{"formula": "Fe₆Co₅Pd", "sg": "P3̄m1, no. 164", "case": "substitutional iridium on the cobalt site (Ir_Co) (site 3 of 3), substituted fraction x = 1/15", "xc": "r2SCAN", "electronic density of states near the Fermi level (within about 0.4 eV) [states/eV per atom]": 0.609, "spin polarization around the Fermi energy [%]": -55.35, "total spin moment per cell [Bohr magnetons]": 82.76, "largest atomic spin magnetic moment [Bohr magnetons]": 3.163}
{"formula": "Hf₂CSe", "sg": "R3m, no. 160", "xc": "OFR2", "electronic density of states near the Fermi level (within about 0.4 eV) [states/eV per atom]": 0.175}
{"formula": "MgZr6Sn", "sg": "P-6m2", "xc": "WC", "electronic density of states near the Fermi level (within about 0.4 eV) [states/eV per atom]": 0.954}
{"formula": "Ta₄CoSi", "sg": "I422, no. 97", "case": "neutral tantalum-site vacancy (V_Ta), supercell of 24 atoms", "xc": "HSE06", "electronic density of states near the Fermi level (within about 0.4 eV) [states/eV per atom]": 0.590}
{"formula": "Sr2PdSn3", "sg": "Fmmm", "xc": "AM05+U", "electronic density of states near the Fermi level (within about 0.4 eV) [states/eV per atom]": 0.453}
{"formula": "TaRu₂RhAl₂", "sg": "P4mm, no. 99", "case": "neutral rhodium-site vacancy (V_Rh) (site 1 of 2), supercell of 48 atoms", "xc": "SCAN+rVV10", "electronic density of states near the Fermi level (within about 0.4 eV) [states/eV per atom]": 0.515}
{"formula": "Ti4Ga2Sn5Ge", "sg": "Cm", "xc": "r2SCAN", "electronic density of states near the Fermi level (within about 0.4 eV) [states/eV per atom]": 0.411, "enthalpy of mixing ΔH_mix from the Amm2 end members Ti₂GaGe₃ and Ti₂GaSn₃ [meV/atom]": 21.90}
{"formula": "AlB2N2P", "sg": "P3m1", "xc": "r2SCAN", "electronic density of states near the Fermi level (within about 0.4 eV) [states/eV per atom]": 0.060}
{"formula": "BaMgAg", "sg": "Pnma, no. 62", "xc": "HSE06", "electronic density of states near the Fermi level (within about 0.4 eV) [states/eV per atom]": 0.592}
{"formula": "Sc₅N₄", "sg": "R3̄m, no. 166", "case": "neutral scandium-site vacancy (V_Sc) (site 1 of 3), supercell of 36 atoms", "xc": "LDA", "electronic density of states near the Fermi level (within about 0.4 eV) [states/eV per atom]": 0.213}
{"formula": "LaCoIr", "sg": "Imma, no. 74", "xc": "rSCAN", "electronic density of states near the Fermi level (within about 0.4 eV) [states/eV per atom]": 1.137}
{"formula": "ordered Ba₀.₅Ca₀.₅TaO₃", "sg": "P4/mmm, no. 123", "case": "neutral oxygen-site vacancy (V_O) (2-fold site), supercell of 30 atoms", "xc": "r2SCAN", "electronic density of states near the Fermi level (within about 0.4 eV) [states/eV per atom]": 0.231}